Boltzmann transport at a constant relaxation time (r2SCAN's bands fitted to HSE06's, with spin-orbit coupling) predicts that Pb2TeS (R-3m) (temperature: 600, bands: hse06, doping: 20) has a Seebeck coefficient with 10²⁰ electrons per cm³ at 600 K from the bands alone of -92 μV/K, a conductivity mass with 10²⁰ electrons per cm³ at 600 K of 0.16 mₑ, a complexity factor with 10²⁰ electrons per cm³ at 600 K of 3.3, a peak power factor with electrons at 600 K for 10 fs of 15.1 μW/(cm K²), a peak power factor with electrons at 600 K for 10 fs along the best axis of 15.1 μW/(cm K²) and a ratio of the best axis's peak power factor with electrons at 600 K to the worst axis's at that doping of 1.0.